According to r2SCAN+rVV10, the interface between Au(111) and C40-type TaSi2(11−21) has a work of separation of 2.59 J/m², a work of adhesion (at most twice the metal's surface energy) of 2.45 J/m², a contact angle of 0 degrees and a spacing of 2.00 Å.